First-principles data

1. amorphous ZrF4, ligand transfer F* + SiHCl(CH3)2 → Cl* + SiHF(CH3)2, which hands Cl to a top Zr atom (originally bonded to 6 F), 1.39 nm² cell: transition-state theory on ωB97M-V//r2SCAN+rVV10 (remark: r2SCAN+rVV10 missed its lab check on barriers; one site of one small amorphous model) log10(rate/s⁻¹) per free site, from the gas at 1 Torr and 150 °C -1.1, log10(rate/s⁻¹) per free site, from the gas at 1 Torr and 250 °C -0.8, log10(rate/s⁻¹) per free site, from the gas at 1 Torr and 350 °C -0.6, log10 of the surface reaction rate constant in s⁻¹ at 150 °C, from the adsorbed state 2.9, log10 of the surface reaction rate constant in s⁻¹ at 250 °C, from the adsorbed state 4.7, log10 of the surface reaction rate constant in s⁻¹ at 350 °C, from the adsorbed state 5.9